Simulation summary

Compound, Symmetry, Case, experimental value, Theory, Computed energy gap [eV]
(110) CuAuNi2 surface, "P4mm, #99", 3.8-Å-thick slab, -, HSEsol, 0.00
(11-20) CuCoRhIr surface, "P3m1, #156", 4.0-Å-thick slab, -, DFT-HSE06, 0.00
Ga3AlIn2N6, "Pm, #6", -, -, DFT-HSE06, 1.98
ZnCu, Fd-3m, -, "ZnCu (Pm-3m): band gap = 0 eV (metallic, no gap)", optPBE-vdW, 0.00
(11-20) GaAuZr surface, "P-6m2, #187", 6.5-Å-thick slab, -, DFT-HSE06, 0.00
(0001) AlTaSi surface, "P3_212, #153", 11.2-Å-thick slab, -, WC, 0.00
(100) AgCl surface, "P4_2/mnm, #136", 3.5-Å-thick slab, bulk AgCl (Fm-3m): band gap = 3.2 eV (298 K), DFT-HSE06, 3.26
(110) PdPt4Ru surface, "P4/mmm, #123", 7.7-Å-thick slab, -, MS-B86bl, 0.00